Simulation summary

At the RPBE//r²SCAN+rVV10 level, the reaction Mo(CO)6 → Mo(CO)5* + CO* on O-precovered W(110) (θ = 0.5 ML, threefold hollows, 2×1 structure) (in-plane cell area 1.13 nm²) (remark: r2SCAN+rVV10 missed its lab check on barriers) shows a transition-state energy referenced to the reactants at infinite separation of 1.59 eV.
At the HSE06-D3(BJ)//r²SCAN+rVV10 level, the reaction [C6H5N]H* + ZrCp(NMe2)3 → [C6H5N]Zr(C5H5)(NMe2)2* + HNMe2 (ZrCp(NMe2)3 = (cyclopentadienyl)tris(dimethylamido)zirconium) at a full inhibitor layer of aniline (bound by aniline + OH* → C6H6N* + H2O; 4.2 per nm²) on amorphous HfO2 with 6.7 OH per nm² (1.19 nm² cell) (remark: not checked against measurements; from a constrained structure, not a true saddle; one patch of a glass that a learned potential made) shows a transition-state energy referenced to the reactants at infinite separation of 2.89 eV and an activation energy from the adsorbed state of 3.68 eV.